Computed values

When a thin (100)-oriented layer of Au$_7$Pd$_5$ (thickness ≈ 13 Å, indexed as {10-12} in the underlying hexagonal cell, Ag substituted for the outermost Au) is calculated with PBEsol, the average nearest-neighbor distance is 2.776 Å, the thickness between the outermost atoms is 11.22 Å and the substituent–host NN distance in the slab is 2.806 Å.

We ran HSE06 on the VLiSi$_2$O$_6$ (110) surface (No. 15) (12.5 Å slab) and found that its average nearest-neighbor distance is 1.681 Å, its vertical distance between the film's topmost and bottommost nuclei is 12.29 Å and its shortest nearest-neighbor distance is 1.594 Å.

When a thin (010)-oriented layer of MoW$_2$Ta (≈11-Å-thick layer with the outermost Mo substituted by Nb, indices in the ordered crystal's lattice basis) is calculated with PBEsol, the average nearest-neighbor distance is 2.712 Å, the thickness between the outermost atoms is 9.022 Å and the substituent–host NN distance in the slab is 2.750 Å.

We ran r²SCAN on the WTiO$_3$ (100) surface (No. 12) (10.4 Å slab) and found that its average nearest-neighbor distance is 1.974 Å, its vertical distance between the film's topmost and bottommost nuclei is 10.07 Å and its shortest nearest-neighbor distance is 1.788 Å.